First-principles data

We ran r²SCAN+U on La2NiTiO6 (space group P-1, #2) and found that its calculated electronic band gap is 2.42 eV.

We ran r²SCAN on Ti2TaWC4 (space group I-4m2, #119) and found that its calculated electronic band gap is 0.00 eV.

We ran r²SCAN on TaNiRuB2 (space group Imm2, #44) and found that its calculated electronic band gap is 0.00 eV.

When NdO(OH) (space group P21, #4) is calculated with r²SCAN+rVV10 (remark: 4f levels left out), the calculated electronic band gap is 4.41 eV.

When CsAlBi4 (space group Pnma, #62) is calculated with HSE06 (remark: without spin-orbit coupling), the calculated electronic band gap is 0.41 eV.

We ran r²SCAN on Zr5Al3 (space group I4/mcm) and found that its calculated electronic band gap is 0.00 eV.

When NaLiV2Mo2O12 (space group Cm, #8) is calculated with DD-r²SCANH with spin-orbit coupling, the calculated electronic band gap is 4.95 eV.

When Be2B2O5 (space group Imm2, #44) is calculated with HSEsol, the calculated electronic band gap is 7.52 eV.